{"formula": "clean W(110) vs. methylated amorphous SiO2 as a proxy for SiOCH, with Si-CH3 and OH densities of 2.8 and 1.4 nm⁻²", "case": "initial uptake of tricarbonyl(2,3-dimethylbutadiene)ruthenium with no inhibitor, P_prec = 10 Pa", "xc": "transition-state theory on rev-vdW-DF2//r2SCAN+rVV10 (no better than guessing on published processes)", "remark": "this method missed its lab check on sticking probabilities; first steps on ideal surfaces, not a film's selectivity; one patch of a glass that a learned potential made; the slab may have a lower form; this approach missed its lab check on selectivity; uptake on SiOCH may be too low; uptake on W(110) may be too high", "lg of the substrate-to-substrate uptake rate ratio, W(110) divided by SiOCH, T = 150 °C": 14.3}